Simulation summary

When Re on Si's site in β-Si3N4 (space group P63/m) (net spin 2 μB at charge +1 and 1 μB at charge 0) is calculated with HSE06 (remark: such values missed their lab check), the FWHM at 0 K of the luminescence from electron capture by a centre of charge +1 is 0.47 eV and the emission FWHM at 0 K for hole capture in charge state 0 is 0.48 eV.
We ran HSE06 on r2SCAN geometries on a Zn atom (bonded to 4 O and 1 H; to 4 O without the defect; 1.83 Å from the defect) at interstitial H (charge -1; as H on metal; nearest metals Ga at 1.6 Å, Zn at 1.8 Å, Ga at 2.9 Å, In at 3.0 Å and Ga at 3.2 Å) in amorphous InGaZnO4 (remark: such values missed their lab check; a learned potential made the glass; usually not the lowest form at this charge; the sign means little, as η is near 1) and found that its ⁶⁷Zn C_Q is -20.1 MHz.
We ran HSE06 on Re on Ge's site in alpha-GeTe (space group R3m) (remark: this method missed its lab check) and found that its lower end of the stable charge-state range is -1 e.
We ran HSE06 on r2SCAN geometries on a hydroxyl's O at interstitial H (charge +1) in amorphous In-Ga-Zn oxide (In:Ga:Zn = 3:1:2) (remark: such values missed their lab check; a learned potential made the glass; some sites aren't minima in HSE06; some sites include a lasting rearrangement of the glass) and found that its mean magnitude of the ¹⁷O quadrupolar coupling constant C_Q over 22 sites is 5.39 MHz, its lowest absolute value of C_Q(¹⁷O) across 22 sites is 2.39 MHz, its upper end of the range of ¹⁷O C_Q magnitudes across 22 sites is 6.93 MHz, its site-to-site variation in the absolute ¹⁷O quadrupole coupling constant C_Q (1σ, 22 sites) is 1.11 MHz, its size of the quadrupole coupling C_Q of ¹⁷O (mean over the 3 sites where it's bonded to 2 In) is 5.77 MHz and its mean absolute ¹⁷O NQCC (C_Q) for the 7 sites with a first coordination shell of 2 In and 1 Zn is 5.41 MHz.